First-principles data

compound & space group & theory & result \\
\hline
NbB & Pnma & r²SCAN & average QTAIM atomic volume of Nb 13.0 Å^3; average QTAIM atomic volume of B 9.9 Å^3 \\
Cu6FeGeS8 & F-43m & r²SCAN & average QTAIM atomic volume of Cu 13.0 Å^3; average QTAIM atomic volume of Fe 11.7 Å^3; average QTAIM atomic volume of Ge 13.2 Å^3; average QTAIM atomic volume of S 22.7 Å^3 \\
Sc2Se3 & C2/c & r²SCAN & average QTAIM atomic volume of Sc 10.7 Å^3; average QTAIM atomic volume of Se 33.2 Å^3 \\
W4Rh5Zn & P4/mmm & r²SCAN & average QTAIM atomic volume of W 13.9 Å^3; average QTAIM atomic volume of Rh 15.4 Å^3; average QTAIM atomic volume of Zn 11.0 Å^3 \\
Cs2TlAcCl6 & P21/c & r2SCAN+rVV10 & average QTAIM atomic volume of Cs 39.7 Å^3; average QTAIM atomic volume of Tl 31.9 Å^3; average QTAIM atomic volume of Ac 24.3 Å^3; average QTAIM atomic volume of Cl 37.7 Å^3 \\
YNi5 & P6/mmm & r²SCAN & average QTAIM atomic volume of Y 14.0 Å^3; average QTAIM atomic volume of Ni 13.1 Å^3 \\
IrCu2Zn & P4/mmm & r²SCAN & average QTAIM atomic volume of Ir 17.9 Å^3; average QTAIM atomic volume of Cu 11.0 Å^3; average QTAIM atomic volume of Zn 10.5 Å^3 \\
TaTe3 & P21/m & r2SCAN+rVV10 & average QTAIM atomic volume of Ta 15.6 Å^3; average QTAIM atomic volume of Te 32.5 Å^3 \\